BaZn2(SeO3)2Cl2 (space group R-3m)
functional: r2SCAN
energy above the ground-state hull: 0.0 meV per atom
cohesive energy per atom: 3.89 eV atom⁻¹
crystallographic density Dx: 4.55 g/cm³

PdPt6Sb2 (space group Immm)
functional: r2SCAN
intraband plasma frequency: 4.46 eV
rms band velocity at the Fermi level: 4.96 ×10⁵ m/s
resistivity–mean free path product (ρλ): 13.5 ×10⁻¹⁶ Ω m²
min. plasma freq.: 2.94 eV
maximum plasma frequency: 5.55 eV
ρλ product along the best axis: 9.73 ×10⁻¹⁶ Ω m²

Ti4Bi2N (space group I4/mmm)
functional: r2SCAN
crystallographic density Dx: 8.00 g/cm³

Na3Pu2TaN6 (space group C2/m)
functional: r2SCAN
DOS at the Fermi level (SOC included): 0.14 per eV per atom

W2PdPt3 (space group Pmm2)
functional: r2SCAN
modulus of rigidity: 140 GPa
modulus of elasticity: 365 GPa
Poisson ratio (ν): 0.30
crystallographic density Dx: 19.4 g/cm³
bulk modulus (K): 302 GPa
elastic anisotropy (universal index): 0.57

Y2Pt4SnGe3 (space group P-4m2)
functional: r2SCAN
modulus of rigidity: 16.8 GPa
modulus of elasticity: 48.2 GPa
Poisson ratio (ν): 0.43
crystallographic density Dx: 11.3 g/cm³
bulk modulus (K): 106 GPa
elastic anisotropy (universal index): 9.2

SnSb7 (space group Pm)
functional: r2SCAN+rVV10
volume per atom: 30.5 A^3/atom

C9H4Cl3IO (space group P-1)
functional: r2SCAN+rVV10
number of 2p electrons per carbon atom in filled states: 2.6
mean energy of the filled carbon 2p states measured from the valence band edge: -5.03 eV
number of 1s electrons per hydrogen atom in filled states: 0.6
mean energy of the filled hydrogen 1s states measured from the valence band edge: -6.08 eV
number of 2p electrons per oxygen atom in filled states: 4.2
mean energy of the filled oxygen 2p states measured from the valence band edge: -5.04 eV

Ba5CaMg4 (space group P4/mmm)
functional: r2SCAN
EFG Vzz (Ca): 0.39 ×10²¹ V/m²
asymmetry parameter η of the Ca EFG tensor: 0.00
unsigned quadrupole coupling constant (QCC) of Ca: 0.388 MHz
Ca NQR frequency ν_NQR (highest line): 0.083 MHz

Hf3Ti3In2 (space group Immm)
functional: r2SCAN
density of electronic states at εF: 0.78 per eV per atom

CrVAsO6 (space group P42nm)
functional: r2SCAN+U
antiferromagnetic ordering temperature: 91 K
magnetic ordering temperature in the mean-field approximation: 179 K
Weiss constant θ: -34 K
energy span of the magnon dispersion: 91 meV
maximum magnon velocity: 11 km/s
lowest spin-wave speed c_min: 6.6 km/s

Zr2TiAl (space group P4/mmm)
functional: r2SCAN
bulk modulus: 95 GPa

ZrCuGe (space group I4/mmm)
functional: r2SCAN
NN Cu–Ge separation: 2.55 Å
NN Zr–Ge separation: 2.75 Å

Sc3Hf4ZrN8 (space group R-3m)
functional: r2SCAN
DOS at the Fermi level (SOC included): 0.24 per eV per atom
cohesive energy including spin-orbit coupling: 7.06 eV atom⁻¹

TiRu5Ga4 (space group P4/mmm)
functional: r2SCAN
bulk modulus: 226 GPa

PtGeBi (space group P213)
functional: r2SCAN
density of electronic states at εF: 0.43 per eV per atom